Simulation summary

crystal, symmetry, method, remark, magnetic moment per atom [μ_B/atom]
cubic IrNb₃, #223, LDA, -, 0.00
monoclinic MnCoNiLi₃O₆, #5, r2SCANh, in its own antiferromagnetic order, 0.00
Cr3Ir, Pm-3n, HSE06+D3, in its own antiferromagnetic order, 0.00
cubic Cu₁₂Sb₄S₁₃, #217, r2SCAN+rVV10, -, 0.07